DFT results

According to HSE06, Mo4IrRhCo2 (No. 129) (superlattice with 2/2 periodicity) has an enthalpy of formation of 0.09 eV atom⁻¹.